Simulation summary

With r²SCAN, we obtain for Hf diffusion by exchange with a vacancy in cobalt disilicide (Fm$\bar{3}$m) (starting from an Hf_Co–V_Co pair, whose minimum-energy arrangement puts Hf on the Si sublattice) (remark: not checked against measurements; a structure wasn't relaxed in its final electronic state; the host rearranges differently round the pair and the lone vacancy) a solute–vacancy binding enthalpy at 0 K (positive when the pair is bound) of 1.33 eV. Calculations on Pd migration by the vacancy mechanism in IrSi (Pnma) (on Ir's site, paired with a vacancy of Ir, axes b < a < c) with r²SCAN (remark: not checked against measurements) yield a solute–vacancy binding enthalpy at 0 K (positive when the pair is bound) of 0.03 eV. With RPBE on r2SCAN geometries, we obtain for Fe migration by the vacancy mechanism in Ti2AlN (P63/mmc) (on Al's site, paired with a vacancy of Al) (remark: not checked against measurements) a solute–vacancy binding enthalpy at 0 K (positive when the pair is bound) of -0.04 eV. With RPBE on r2SCAN geometries, we obtain for Mn diffusion by exchange with a vacancy in AlSc (Pm$\bar{3}$m) (substitutional on the Sc site, paired with V_Sc) (remark: not checked against measurements) a solute–vacancy binding enthalpy at 0 K (positive when the pair is bound) of 0.14 eV. With r²SCAN, we obtain for Os diffusion by exchange with a vacancy in titanium (P6$_3$/mmc) (substitutional on the Ti site, paired with V_Ti) (remark: not checked against measurements) a solute–vacancy binding enthalpy at 0 K (positive when the pair is bound) of 0.34 eV. Calculations on In diffusion by exchange with a vacancy in AlTi$_2$C (P6$_3$/mmc) (substitutional on the Al site, paired with V_Al) with PBEsol on r2SCAN geometries (remark: not checked against measurements) yield a solute–vacancy binding enthalpy at 0 K (positive when the pair is bound) of 0.11 eV. Calculations on Ga diffusion by exchange with a vacancy in hafnium nitride (Fm$\bar{3}$m) (substitutional on the N site, paired with V_N) with r²SCAN (remark: not checked against measurements) yield a solute–vacancy binding enthalpy at 0 K (positive when the pair is bound) of 0.22 eV. With optB86b-vdW on r2SCAN geometries, we obtain for Fe diffusion by exchange with a vacancy in vanadium nitride (P$\bar{6}$m2) (on the V sublattice, in a pair with one V vacancy) (remark: not checked against measurements) a solute–vacancy binding enthalpy at 0 K (positive when the pair is bound) of 0.03 eV. Calculations on Mg diffusion by exchange with a vacancy in TiRu (Pm$\bar{3}$m) (substitutional on the Ru site, paired with V_Ru) with PBEsol on r2SCAN geometries (remark: not checked against measurements) yield a solute–vacancy binding enthalpy at 0 K (positive when the pair is bound) of 0.07 eV. With PBEsol on r2SCAN geometries, we obtain for Na diffusion by exchange with a vacancy in vanadium aluminum carbide (P6$_3$/mmc) (substitutional on the Al site, paired with V_Al) (remark: not checked against measurements) a solute–vacancy binding enthalpy at 0 K (positive when the pair is bound) of -0.07 eV. With PBEsol on r2SCAN geometries, we obtain for Ge diffusion by exchange with a vacancy in purple plague (Fm$\bar{3}$m) (substitutional on the Al site, paired with V_Al) (remark: not checked against measurements) a solute–vacancy binding enthalpy at 0 K (positive when the pair is bound) of 0.27 eV. With PBEsol on r2SCAN geometries, we obtain for Pd diffusion by exchange with a vacancy in diniobium nitride (P$\bar{3}$1m) (substitutional on the Nb site, paired with V_Nb) (remark: not checked against measurements) a solute–vacancy binding enthalpy at 0 K (positive when the pair is bound) of 0.29 eV.